First-principles data

* wurtzite aluminium nitride [P6₃mc, No. 186], interstitial C atom (Cᵢ), charge-state-specific ground-state geometry: HSE06 (remark: not checked against measurements) transition level above valence band (+2/+1) 2.11 eV, pressure coefficient of the transition level's height above the valence band (+2/+1) 3 meV/GPa, pressure coefficient of the transition level's depth below the conduction band (+2/+1) 40 meV/GPa
* tetragonal lead titanium oxide, As incorporated on the O sublattice (AsO), at the 1b Wyckoff position with 1 Ti nearest neighbours, average distance 1.76 Å: r2SCAN with HSE06 band edges (remark: an unsure finite-size correction; the host's gap is unsure; this method missed its lab check) transition level above valence band (+5/+3) 1.18 eV, transition level below conduction band (+5/+3) 1.88 eV